First-principles data

crystal & system & method & remark & oxygen-17 quadrupolar coupling C_Q [MHz] \\
\hline
reduced-density amorphous InGaZnO4 (ρ = 5.53 g cm⁻³) & O atom (bonded to 2 In, 1 Ga and 1 Zn; 3.01 Å from the defect) at interstitial H (charge +1; as a hydroxyl; nearest metals Zn at 2.4 Å, Ga at 2.6 Å, Ga at 2.6 Å, In at 3.1 Å and Zn at 3.2 Å) & HSE06 on r²SCAN geometries & such values missed their lab check; a learned potential made the glass & 3.19 \\